Simulation summary

Calculations on 4H-carborundum (started as P63mc (form 2)) with DFT-PBE (remark: doubtful: it includes the strain energy of another functional's geometry) yield a relative energy vs. the P3m1 polymorph of -0.16 meV/atom.
With DFT-PBEsol, we obtain for 2H-copper aluminum dioxide (No. 194) (remark: doubtful: it includes the strain energy of another functional's geometry) a relative energy vs. the P3m1 polymorph of -476.1 meV/atom.
With PBE+D3, we obtain for Zn2SSe (P-4m2) (remark: doubtful: it includes the strain energy of another functional's geometry) a relative energy vs. the P3m1 polymorph of -3.35 meV/atom.
Calculations on rhombohedral Cd2SeTe (No. 160) with DFT-PBE (remark: doubtful: it includes the strain energy of another functional's geometry) yield a relative energy vs. the P3m1 polymorph of -2.63 meV/atom.